Computed values

With PET-OMat-S (machine-learned potential), we obtain for GeNiPtSi in P4mm, No. 99 a lowest optical phonon at the zone centre (negative if imaginary) of 114.7 cm⁻¹. Calculations on NiAgCu2 in P21/m with MACE-MPA-0 (machine-learned potential) yield a lowest optical phonon at the zone centre (negative if imaginary) of 61.68 cm⁻¹. Calculations on TaNbC in P3m1 with DFT-PBEsol yield a lowest optical phonon at the zone centre (negative if imaginary) of 148.9 cm⁻¹. With MACE-MPA-0 (machine-learned potential), we obtain for Ag2Ni3Sn2 in Cm, No. 8 a lowest optical phonon at the zone centre (negative if imaginary) of 55.44 cm⁻¹. With PET-MAD-S 1.6 (machine-learned potential), we obtain for In3PSb2 in P3m1, No. 156 a lowest optical phonon at the zone centre (negative if imaginary) of 33.21 cm⁻¹. Calculations on TaNbCN in R-3m with PET-OMAD-S (machine-learned potential) yield a lowest optical phonon at the zone centre (negative if imaginary) of 91.73 cm⁻¹. With SevenNet-l3i5+D3(BJ) (machine-learned potential), we obtain for zinc germanium nitride (ZnGeN2) in R3m, No. 160 a lowest optical phonon at the zone centre (negative if imaginary) of 119.1 cm⁻¹. With SevenNet-l3i5 (machine-learned potential), we obtain for CrMo3N4 in P-3m1, No. 164 a lowest optical phonon at the zone centre (negative if imaginary) of -47.93 cm⁻¹. Calculations on AsNbPTa in Imm2, No. 44 with DFT-PBEsol yield a lowest optical phonon at the zone centre (negative if imaginary) of 138.0 cm⁻¹. With PET-OMat-S+D3(BJ) (machine-learned potential), we obtain for a sheet of β-indium monoselenide (1 layer) a lowest optical phonon at the zone centre (negative if imaginary) of 26.59 cm⁻¹. With PET-MAD-S 1.6 (machine-learned potential), we obtain for N4NbTiZr2 in C2/m, No. 12 a lowest optical phonon at the zone centre (negative if imaginary) of -71.61 cm⁻¹. With DFT-PBE, we obtain for Au2Br3Cl3Cs2 in Fmm2, No. 42 a lowest optical phonon at the zone centre (negative if imaginary) of 12.92 cm⁻¹. Calculations on SnGeSb2Te5 in Cm with SevenNet-l3i5 (machine-learned potential) yield a lowest optical phonon at the zone centre (negative if imaginary) of -62.45 cm⁻¹. Calculations on In5N2P3 in Imm2, No. 44 with PET-OMAD-S (machine-learned potential) yield a lowest optical phonon at the zone centre (negative if imaginary) of 51.73 cm⁻¹. Calculations on Al5As2P3 in R3m, No. 160 with MACE-MPA-0 (machine-learned potential) yield a lowest optical phonon at the zone centre (negative if imaginary) of 58.48 cm⁻¹. With EAM (force field), we obtain for Co4Pd in Immm, No. 71 a lowest optical phonon at the zone centre (negative if imaginary) of 92.67 cm⁻¹. Calculations on In2GaSe3 in P1 with PET-MAD-S 1.6+D3(BJ) (machine-learned potential) yield a lowest optical phonon at the zone centre (negative if imaginary) of 42.12 cm⁻¹. Calculations on O4VW in Cmmm, No. 65 with DFT-PBE yield a lowest optical phonon at the zone centre (negative if imaginary) of 140.8 cm⁻¹. Calculations on MoPb2 in P6422, No. 181 with DFT-PBEsol yield a lowest optical phonon at the zone centre (negative if imaginary) of 48.55 cm⁻¹. Calculations on Sn5SeTe4 in R-3m with PET-OMat-S (machine-learned potential) yield a lowest optical phonon at the zone centre (negative if imaginary) of -33.88 cm⁻¹. Calculations on Si2TiW in P-6m2, No. 187 with DFT-PBE yield a lowest optical phonon at the zone centre (negative if imaginary) of 158.4 cm⁻¹. With MACE-MPA-0+D3(BJ) (machine-learned potential), we obtain for Ga2TeSe in P3m1 a lowest optical phonon at the zone centre (negative if imaginary) of 23.40 cm⁻¹. Calculations on BiI2LaO2 in P4mm, No. 99 with r²SCAN+rVV10 yield a lowest optical phonon at the zone centre (negative if imaginary) of 24.09 cm⁻¹. Calculations on Cd3Se4TeZn2 in Cm, No. 8 with PET-MAD-S 1.6 (machine-learned potential) yield a lowest optical phonon at the zone centre (negative if imaginary) of 39.21 cm⁻¹.